DFT results

Task: estimate the HSE06 result for CsAsBr4 (#2).
Answer: calculated direct band gap 3.47 eV

Task: estimate the r²SCAN result for the (11-28) surface of Zr2NiAs2 (P63/mmc) (no spin).
Answer: work function φ 3.9 eV

Q: What does HSE06 give for Cs4InI5 (R-3m)?
A: The calculated E_gap is 4.0 eV.

Q: What does r²SCAN give for Hf6CoGa2(11-20) (#189) (spin polarisation off)?
A: The surface energy is 1.9 J m-2.

Q: What does r2SCAN+rVV10, against HSE06's band edges give for a Cu dopant on a Cd site (CuCd) in ordered Hg0.25Cd0.75S (#215)?
A: The energy of the defect's acceptor level (E_VBM = 0) is 0.84 eV, the deepest defect transition level, from the nearer of the VBM and CBM is 0.83 eV, the photon energy ħω_max at the maximum of the defect emission band is 0.62 eV and the classical capture barrier height in the configuration coordinate diagram is 0.45 eV.

Task: estimate the r²SCAN result for GdMoO4F (#14) (remark: the magnetic order is undecided).
Answer: magnetic moment per atom 0.0 Bohr magnetons per atom

Task: estimate the r2SCAN+rVV10 result for PbCN2 (#166).
Answer: shear modulus 16 GPa and Young's modulus of elasticity 44 GPa

Task: estimate the DD-r2SCANH result for LiNdS2 (#141) (remark: 4f levels left out).
Answer: difference between the lowest direct and fundamental band gaps (E_dir − E_g) in DD-r2SCANH 0.06 eV

Task: estimate the r2SCAN+U result for a neutral vanadium monovacancy (v(V)) in Ba2VO(PO4)2 (#15) (under vanadium-rich conditions).
Answer: defect formation enthalpy ΔH_f 10.2 eV

Q: What does r2SCAN+D4 give for Nb3S2 (I4/mmm)?
A: The volume is 18 Å³/atom.

Task: estimate the HSE06 result for CaPb2Br6 (#166).
Answer: calculated E_gap 3.5 eV

Q: What does r²SCAN give for La3Co2Al3 (Cmcm)?
A: The root-mean-square Fermi speed ⟨v_F²⟩^(1/2) is 2.59 10⁵ m/s, the ω_p,a is 2.07 eV, the plasma frequency along the b axis is 1.83 eV and the plasma frequency for light polarized along c is 2.39 eV.

Q: What does r2SCAN+U give for BaCo3(P2O7)2 (#14)?
A: The density is 4.13 g/cm^3 and the ΔE vs. competing phases is -7 meV atom⁻¹.

Task: estimate the r2SCAN+U result for Ni5MnO4(BO3)2 (Pmc21) (remark: the magnetic order is undecided).
Answer: magnetic moment per atom 0.3 Bohr magnetons per atom

Task: estimate the r²SCAN result for CaPt4In6 (#187).
Answer: magnetic moment per atom 0.0 Bohr magnetons per atom

Q: What does r²SCAN give for TmZr2Pd9 (#123)?
A: The enthalpy of formation is -0.9 eV/atom.